Calculated properties

Formula, Case, Method, Remark, Cation layer 7–8 spacing (numbering from the higher-E_vac side) [Å]
vacuum-separated HfO₂ (110) slab containing 8 cation planes and constructed from the cubic structure (space group Fm-3m), "H₂O adsorbed on both faces, 3 per 36 Å² on each", r2SCAN+rVV10, "not checked against measurements; the film left that phase as it relaxed, and what it became depends on the search; some molecules are loosely bound and turn easily; sensitive to the arrangement of H", 1.633